Simulation summary

r2SCAN+SOC gives RbLiHfS3 (Cmcm) a SOC-corrected r2SCAN band gap of 1.92 eV. r2SCAN+SOC gives NaCaF3 (Pnma) a SOC-corrected r2SCAN band gap of 7.42 eV. r2SCAN+SOC predicts that NaPbScCl6 (P-31c, No. 163) has a SOC-corrected r2SCAN band gap of 3.91 eV. r2SCAN+SOC gives C17H16AgClN2 (P-1, No. 2) a SOC-corrected r2SCAN band gap of 3.55 eV. r2SCAN+SOC gives Cs2SrNb2O7 (C2/m, No. 12) a SOC-corrected r2SCAN band gap of 2.15 eV. r2SCAN+SOC gives Sr2CeThN4 (P2/m) a SOC-corrected r2SCAN band gap of 0.92 eV. r2SCAN+SOC gives Ba2ZrSe4 (P21/m, No. 11) a SOC-corrected r2SCAN band gap of 2.33 eV. r2SCAN+SOC gives NaZnZr2F11 (C2/m) a SOC-corrected r2SCAN band gap of 6.41 eV. r2SCAN+SOC predicts that Cs2Zn(N3)4 (Pca21, No. 29) has a SOC-corrected r2SCAN band gap of 4.34 eV. r2SCAN+SOC predicts that SrMgBe2F8 (C2/m) has a SOC-corrected r2SCAN band gap of 7.78 eV. r2SCAN+SOC gives C14H13BrN2PdS (P-1, No. 2) a SOC-corrected r2SCAN band gap of 1.60 eV. r2SCAN+SOC predicts that Rb3K2InBr6 (C2/m) has a SOC-corrected r2SCAN band gap of 3.48 eV.